NiPd8Sr3 (No. 187), (10-10) surface
functional: DFT (PBEsol)
surface energy: 1.2 J m-2

BaLu2S4 (No. 62), (1 1 1) surface
functional: r2SCAN meta-GGA
surface energy: 0.8 J m-2

FeNb2 (No. 164), (01-12) surface
functional: r2SCAN meta-GGA
surface energy: 2.3 J m-2

Ag2AsCuS4 (No. 121), (1 1 0) surface
functional: r2SCAN meta-GGA
surface energy: 0.3 J m-2

Cr2FeP3 (No. 14), (1 1 2) surface
functional: r2SCAN meta-GGA
surface energy: 1.5 J m-2

Ni2Pd5Sb (No. 139), (1 1 2) surface
functional: r2SCAN meta-GGA
surface energy: 1.5 J m-2

AlLiPd2 (No. 139), (1 0 1) surface
functional: r2SCAN meta-GGA
surface energy: 1.4 J m-2

Rb3NbTe4 (I-43m), (100) surface
functional: r²SCAN+rVV10
surface energy: 0.2 J m-2